Simulation summary

According to DFT-PBE, the titanium platinum nickel silicide TiPtNi2Si4 (space group Pm) (remark: doubtful: it includes the strain energy of another functional's geometry) has an E_f of -0.4 eV/atom.